Q: What does PBE+D3(BJ) give for Al2LuLaO6 [P-3m1] (+2.25% biaxial strain parallel to (11-20), zero out-of-plane strain)?
A: The theoretical band-gap energy is 3.13 eV.